{"compound": "the gas-phase silylation ZnCl2 + SiH4 → Zn(SiH3)Cl + HCl", "method": "PW6B95-D3(BJ)//ωB97X-D3(BJ)", "remark": "not checked against measurements", "enthalpic barrier at 298 K from infinitely separated reactants along the singlet reaction path [kJ/mol]": 147.5}
{"compound": "gas-phase silylation Al(CH3CH(CH3)O)(CH3)2 + SiH4 → Al(CH3CH(CH3)O)(SiH3)(CH3) + CH4", "method": "PBE0-D3(BJ)//ωB97X-D3(BJ)", "remark": "not checked against measurements", "enthalpic barrier at 298 K from infinitely separated reactants along the singlet reaction path [kJ/mol]": 122.5}
{"compound": "gas-phase reaction Ir(dmap)3 + H2O → Ir(OH)(dmap)2 + Hdmap", "system": "dmap: 1-dimethylamino-2-propoxo", "method": "ωB97M(2)//PBE0-D3(BJ)", "remark": "not checked against measurements; the saddle lies below the separated products; the barrier from the reactants' complex may be much higher", "enthalpy of activation at 298 K (one step, relative to separated reactants) [kJ/mol]": 14.4}
{"compound": "gas-phase reaction Bi(OMe)3 + H2O → Bi(OH)(OMe)2 + MeOH", "method": "ωB97M(2)//PBE0-D3(BJ)", "remark": "not checked against measurements; the barrier from the reactants' complex may be much higher", "enthalpy of activation at 298 K (one step, relative to separated reactants) [kJ/mol]": 19.1}
{"compound": "the gas-phase reaction Ni(Me-amd)2 → Ni(Me-amd)(CH3) + CH3NCNCH3", "system": "Me-amd: N,N'-dimethylacetamidinate", "method": "PBE0-D3(BJ)", "remark": "the same calculation in ωB97M-V missed its lab check on main-group barriers; the saddle lies below the separated products; a bond opens before this saddle, over an unknown barrier; the products need a change of spin", "ΔH‡_298 (single step) [kJ/mol]": 222.9, "S(TS) − S(reactants) at 298 K and 1 bar, single step [J/(mol K)]": 6}
{"compound": "gas-phase reaction SiCl3N(CH3)2 → CH3NCH2 + SiHCl3", "method": "PBE0-D3(BJ)", "remark": "the same calculation in ωB97M-V missed its lab check on main-group barriers", "ΔH‡_298 (single step) [kJ/mol]": 308.9, "S(TS) − S(reactants) at 298 K and 1 bar, single step [J/(mol K)]": -2}
{"compound": "gas-phase reaction BiF3 + H2O → BiF2(OH) + HF", "method": "PBE0-D3(BJ)", "remark": "not checked against measurements; the saddle lies below the separated products; the barrier from the reactants' complex may be much higher", "enthalpy of activation at 298 K (one step, relative to separated reactants) [kJ/mol]": 0.7, "S(TS) − ΣS(separated reactants) at 298 K and 1 bar, one step [J/(mol K)]": -142}
{"compound": "gas-phase reaction BCl2(NHEt) → BCl2(NH2) + C2H4", "method": "PBE0-D3(BJ)", "remark": "not checked against measurements", "ΔH^‡(298 K), single step [kJ/mol]": 338.5, "molar entropy of activation for one step at 298 K and 1 bar [J/(mol K)]": 5}